At the r2SCAN ΔSCF on r2SCAN+rVV10 geometries level, a surface Hf atom (bonded to 3 O and 4 F, and to N of the adsorbate; 2.7 Å below the adsorbate-free surface's top heavy atom) beside intact adsorbed N2 on am-HfO₂ with a surface F concentration of 6.7 at./nm² (at a coverage of 0.84/nm²) (remark: its lab check passed, but had no case like this; one small patch, and a learned potential made the glass; the surface is metastable, as it has a lower form; less sure for a transition metal in a compound) shows a Hf 4f7/2 CLS relative to the substrate component of 0.94 eV, a Hf 4f7/2 initial-state shift vs. the substrate line of 0.72 eV and a final-state relaxation term in BE(Hf 4f7/2) − BE(substrate Hf 4f7/2) of 0.22 eV.
At the LAK on r2SCAN geometries level, an O atom (bonded to 1 In and 2 Zn; 3.46 Å from the defect) at interstitial H (charge -1; as a hydroxyl; nearest metals Zn at 2.6 Å, Zn at 2.7 Å, Ga at 2.7 Å, In at 2.8 Å and Ga at 2.9 Å) in amorphous InGaZnO_x (In/Ga/Zn molar ratio 1/3/2) (remark: such values missed their lab check; a learned potential made the glass; metals trap two of the electrons, and in HSE06 such forms are almost never as stable as charge +1) shows an electric quadrupole coupling constant C_Q of the O-17 nucleus of 4.68 MHz.
At the PW6B95-D3(BJ)//ωB97X-D3(BJ) level, the reactant complex of the gas-phase ligand exchange Ir(EtCp)(CO)2 + AlH3 → IrH(CO)2 + AlH2(EtCp) (singlet) (remark: not checked against measurements) shows a H − H(separated reactants) at 298 K of -85.7 kJ/mol.
At the rev-vdW-DF2//r2SCAN+rVV10 level, the reaction O-VO(OiPr)2* + H → O-VO(OiPr)* + iPrOH (ligand's removal by a hydrogen atom; following O-H* + VO(OiPr)3 → O-VO(OiPr)2* + iPrOH; the grafted V is bonded to one O of the surface) on α-cristobalite SiO2(101) with 4.9 single silanols per nm² (1.63 nm² cell) (remark: not checked against measurements) shows an adsorption energy prior to reaction, negative for binding of -0.06 eV, a reaction energy after desorption of the gaseous product, relative to the separated reactants of -0.76 eV, a reaction energy ΔE, separated reactants → adsorbed products (before desorption) of -1.80 eV and an E_des of the gaseous product of 1.04 eV.
At the HSE06 level, Co_{Ti} in tetragonal strontium titanate (charge -1, spin 2, about C1 symmetry, nucleus: O with 1 Ti at 1.87 Å, 1 Co at 2.02 Å and 2 Sr at 2.66 to 2.67 Å, 2.02 Å from the atom with the most spin) (remark: the ground state is unsure; some of the distortion may be the host's own) shows an isotropic ¹⁷O hyperfine constant A_iso of -14.5 MHz, an A_dip(¹⁷O) (A∥ = A_iso + 2A_dip) of -2.57 MHz, an electric quadrupole interaction constant eQV_zz/h of O-17 of -1.85 MHz, an electric field gradient asymmetry parameter of 0.03, an atomic spin population (Voronoi partitioning) of 0.105 electrons and a s-orbital spin population in the atom's PAW sphere of 0.007 electrons.
According to HSE06, Ge on Zn's site in zinc-blende ZnSe (space group F-43m) (in its lowest form at each charge) (remark: not checked against measurements) has a formation energy change ΔE_form at the VBM for defect charge +2 and a -1.5% hydrostatic change in cell volume of 70 meV, a formation energy change ΔE_form at the VBM for defect charge +2 and a +1.5% hydrostatic change in cell volume of -70 meV, a strain-induced shift in formation energy under -2% in-plane biaxial strain on (001), q = +2, E_F = E_VBM of 194 meV, a strain-induced shift in formation energy under +2% in-plane biaxial strain on (001), q = +2, E_F = E_VBM of 113 meV, a ΔE_f (q = +2, E_F = E_VBM) at -1% strain under uniaxial stress along [110] of 108 meV and a ΔE_f (q = +2, E_F = E_VBM) at +1% strain under uniaxial stress along [110] of 31 meV.
According to HSE06 on r2SCAN geometries, an O atom (bonded to 1 Ga and 3 Zn; 3.77 Å from the defect) at an O vacancy holding one H (charge -1; as H on metal; the missing O was bonded to 1 Ga and 3 Zn; nearest metals Ga at 1.7 Å, Zn at 1.9 Å, Zn at 2.1 Å, Zn at 2.3 Å and Ga at 3.5 Å) in amorphous gallium zinc oxide with an atomic Ga:Zn ratio of 1:2 (remark: such values missed their lab check; a learned potential made the glass; metals trap two of the electrons, and in HSE06 such forms are almost never as stable as charge +1) has an electric quadrupole coupling constant C_Q of the O-17 nucleus of 2.59 MHz.
At the r²SCAN level, an O atom (bonded to 1 In, 1 Ga and 1 Zn; 3.67 Å from the defect) at interstitial H (charge +1; as a hydroxyl; nearest metals Ga at 2.5 Å, In at 2.6 Å, In at 2.8 Å, In at 2.8 Å and In at 3.1 Å) in amorphous InGaZnO_x (In/Ga/Zn molar ratio 2/3/1) (remark: not checked against measurements; a learned potential made the glass; without the cell's charged background, about 0.2 eV higher per unit of positive charge; with the core hole its sign may differ) shows an initial-state O 1s binding energy relative to the average for oxygen in the defect-free film of -0.06 eV and a defect-induced initial-state shift in the O 1s binding energy of the same atom of -0.06 eV.
According to PBE0-D3(BJ) on r2SCAN+rVV10 geometries, the reaction Ga-O + HBr → Ga-Br + H-O of one molecule with one Ga-O bond in Ga₂O₃ glass (one bond chosen for a low-lying TS, d(Ga–O) = 1.96 Å, ∠Ga–O–Ga = 95° and 106° from this bond, 5 O on the attacked Ga, 3 Ga on the leaving O) (remark: a learned potential made the glass) has a theoretical zone-center band gap of the bare supercell before adding the molecule of 4.38 eV.
At the rev-vdW-DF2 level, an adlayer of OH on Al-terminated Ni2Al3(10-11) (1.21 nm² cell) (remark: the surface itself rearranges; at best metastable in rev-vdW-DF2) shows a work function Φ at 14.1 nm⁻² of 3.17 eV, a layer-averaged Bader charge of the adsorbates at a surface density of 14.1 nm⁻² of -0.89 e, a work function Φ at 14.9 nm⁻² of 3.55 eV, a layer-averaged Bader charge of the adsorbates at a surface density of 14.9 nm⁻² of -0.89 e, a work function Φ at 16.5 nm⁻² of 3.26 eV and a layer-averaged Bader charge of the adsorbates at a surface density of 16.5 nm⁻² of -0.88 e.
According to r2SCAN+rVV10, the reaction Al-O + NH3 → Al-NH2 + H-O of one molecule with one Al-O bond in amorphous LaAlO3 (at one 1.76 Å bond picked as typical, with the attacked Al bonded to 4 O, and the leaving O to 2 Al and 1 La at angles of 120° and 134° to the bond, with the molecule beside it, before it reacts) (remark: a learned potential made the glass; other bonds change too) has a distance between the attacked Al and the leaving O of 1.82 Å, a d(Al–N) between the attacked atom and the N from the molecule of 2.06 Å, a distance between the attacking molecule's nitrogen and the transferring hydrogen of 1.02 Å and an interatomic distance between the departing O and the migrating H of 1.90 Å.
According to HSE06, the O interstitial near the interfaces of a Hf₀.₅Zr₀.₅O₂/SiO₂/Si(001) gate stack (1.7 Å into the amorphous Hf0.5Zr0.5O2 from interface 2, the first interface of SiO2 with Hf0.5Zr0.5O2, bonded to 1 Si + 1 Zr at charge -2) (remark: one site in one model; shallow levels aren't counted; the defect moves or rebonds away from this site) has a stable charge state throughout the Si band gap of -2 e.